Simulation summary

C24H30N4NiO2 (P-1) by r2SCAN+rVV10 → EFG tensor eigenvalue Vzz for Ni -16.3 ×10²¹ V/m², (Vxx − Vyy)/Vzz at the Ni site 0.53, magnitude of the Ni quadrupole coupling constant 63.8 MHz, highest-frequency Ni NQR line 33.3 MHz, EFG tensor eigenvalue Vzz for O 10.8 ×10²¹ V/m², (Vxx − Vyy)/Vzz at the O site 0.80
Li3Sr2YbBiSb2 (Amm2) by r2SCAN+rVV10 → EFG tensor eigenvalue Vzz for Sr 5.25 ×10²¹ V/m², (Vxx − Vyy)/Vzz at the Sr site 0.12, magnitude of the Sr quadrupole coupling constant 38.7 MHz, highest-frequency Sr NQR line 6.45 MHz, EFG tensor eigenvalue Vzz for Bi -4.31 ×10²¹ V/m², (Vxx − Vyy)/Vzz at the Bi site 0.90
TiTa14Ru (Cmmm) by DFT (r2SCAN) → EFG tensor eigenvalue Vzz for Ti 2.61 ×10²¹ V/m², (Vxx − Vyy)/Vzz at the Ti site 0.44, magnitude of the Ti quadrupole coupling constant 15.6 MHz, highest-frequency Ti NQR line 3.27 MHz, EFG tensor eigenvalue Vzz for Ru 0.86 ×10²¹ V/m², (Vxx − Vyy)/Vzz at the Ru site 0.54
C15H14FNO4 (Pc) by r2SCAN+rVV10 → EFG tensor eigenvalue Vzz for N -5.73 ×10²¹ V/m², (Vxx − Vyy)/Vzz at the N site 0.21, magnitude of the N quadrupole coupling constant 2.83 MHz, highest-frequency N NQR line 2.28 MHz, EFG tensor eigenvalue Vzz for F 28.0 ×10²¹ V/m², (Vxx − Vyy)/Vzz at the F site 0.04